Simulation summary

tetragonal Zn3IrBa [P4/nmm, tetragonal] was studied in DFT-r2SCAN, where its electron occupation of the 5p subshell per barium atom equals 6.0, its Ba 5p-band center vs. E_F (occupied states) equals -14.09 eV, its electron occupation of the 5d subshell per iridium atom equals 8.7, its Ir 5d-band center vs. E_F (occupied states) equals -2.40 eV, its electron occupation of the 3d subshell per zinc atom equals 10 and its Zn 3d-band center vs. E_F (occupied states) equals -6.92 eV.
ZrNi2Ga3 [P6/mmm] was studied in DFT-r2SCAN, where its electron occupation of the 4p subshell per gallium atom equals 2.5 and its Ga 4p-band center vs. E_F (occupied states) equals -4.25 eV.
TlBrCl4 [C2/c] was studied in r2SCAN+rVV10, where its electron occupation of the 6s subshell per thallium atom equals 1.1, its VBM-referenced center of mass of the occupied Tl 6s partial DOS equals -6.18 eV, its electron occupation of the 6p subshell per thallium atom equals 1.3, its electron occupation of the 4p subshell per bromine atom equals 4.9, its VBM-referenced center of mass of the occupied Br 4p partial DOS equals -1.59 eV and its electron occupation of the 3p subshell per chlorine atom equals 5.3.
rhombohedral LuScB2O6 [R-3, rhombohedral] was studied in DFT-r2SCAN, where its electron occupation of the 2p subshell per boron atom equals 1.0, its VBM-referenced center of mass of the occupied B 2p partial DOS equals -4.45 eV, its electron occupation of the 2p subshell per oxygen atom equals 4.9 and its VBM-referenced center of mass of the occupied O 2p partial DOS equals -2.70 eV.